{"formula": "sodium peroxide (Na2O2)", "sg": "P-62m", "observed": "formation enthalpy = -510.9 kJ/mol (298 K)", "xc": "GGA-PBEsol", "formation energy [eV per atom]": -1.09}
{"formula": "gallium arsenide (GaAs)", "observed": "formation enthalpy = -71 kJ/mol (298 K)", "xc": "revTPSS", "formation energy [eV per atom]": -0.31}